Within r²SCAN, an additional Ga atom dissolved in a-SiC:H (42% H) (charge +1, mean over cells' lowest sites) (remark: the glass is a bond-switching model) is found to have a spin moment of the whole cell (N↑ − N↓) of 0 μ_B.
A Si dangling bond (backed by three Si, a centre of the Pb family) near the interface of SiO2 on Si(001) under 1.5% biaxial compression (0.9 Å into the Si from interface 1) was studied in HSE06 (remark: one site in one model), where its net magnetic moment (spin only) in charge state +1 equals 0.00 μ_B, its nearest-neighbour distance of the Si atom (Si–Si), q = +1 equals 2.27 Å and its partial charge of the silicon atom from intrinsic atomic orbitals, charge state +1 equals 0.15 e.
Within HSE06, the in-layer N interstitial defect in free-standing ML 1T-SnSe2 (remark: the same atoms are lower as another defect; such sites, shapes and spins missed their lab check) is found to have a M_tot (spin only, q = 0) of 1 μ_B, a nearest-neighbor N–Se distance in charge state 0 of 1.75 Å, a N Bader charge, charge state 0 of -1.22 e, a M_tot (spin only, q = -1) of 0.0 μ_B, a nearest-neighbor N–Se distance in charge state -1 of 1.79 Å and a N Bader charge, charge state -1 of -1.32 e.
Within r²SCAN, an interstitial Na atom in a-SiOₓ (x = 1.5) (charge +1, mean over cells' lowest sites) (remark: the glass is a bond-switching model) is found to have a spin moment of the whole cell (N↑ − N↓) of 0 μ_B.
oxygen-vacancy–fluorine complex near the interface of an amorphous HfO2 film on amorphous InGaZnO4 (1.1 Å into the amorphous HfO2 from interface 1) was studied in HSE06 (remark: one site in one model), where its net magnetic moment (spin only) in charge state +1 equals 0.00 μ_B, its shortest bond length of the F atom, to Hf, charge state +1 equals 2.071 Å and its partial charge of the fluorine atom from intrinsic atomic orbitals, charge state +1 equals -0.48 e.
V_O near the a-Al2O3/a-SiO2 interface (4.5 Å into the amorphous SiO2 from interface 2, at a site bonded to 2 Si) was studied in HSE06 (remark: one site in one model), where its net magnetic moment (spin only) in charge state +2 equals 0.00 μ_B and its d(Si–Si), shortest across the vacancy in the +2 charge state equals 4.12 Å.
Within HSE06, V_O near the a-Al2O3/a-InGaZn4O7 interface (5.0 Å into the amorphous InGaZn4O7 from interface 1, at a site bonded to 1 Ga + 3 Zn) (remark: one site in one model) is found to have a net magnetic moment (spin only) in charge state 0 of 0.00 μ_B and a shortest distance between neighboring atoms across the vacancy, Ga-Zn, charge state 0 of 2.50 Å.
an O vacancy with added N near the interface of amorphous HfO2 on amorphous InGaZn4O7 (0.2 Å into the amorphous HfO2 from interface 1) was studied in HSE06 (remark: one site in one model), where its net magnetic moment (spin only) in charge state 0 equals 1 μ_B, its shortest bond length of the N atom, to Zn, charge state 0 equals 2.007 Å, its partial charge of the nitrogen atom from intrinsic atomic orbitals, charge state 0 equals -0.88 e and its largest local magnetic moment by Hirshfeld analysis, on N, charge state 0 equals 0.77 μ_B.